We ran PBEsol ΔSCF on HSE06 geometries on an In atom (bonded to 5 O at 2.06 to 2.19 Å; 2.3 Å from the defect's centre; 2.1 Å into the amorphous InGaZn4O7 from the interface) at an O vacancy (charge 0; 1.4 Å into the amorphous InGaZn4O7 from the interface) in a stack of a-Al2O3-coated a-InGaZn4O7 (remark: atoms' shifts narrowly missed their lab check; one small model of the interface) and found that its In 3d core-level shift relative to the same atom in the defect-free structure is 0.10 eV, its In 3d chemical shift due to initial-state effects, relative to the same atom in the defect-free system is 0.26 eV and its contribution of final-state screening to the indium 3d XPS shift compared with the same atom without the defect is -0.16 eV.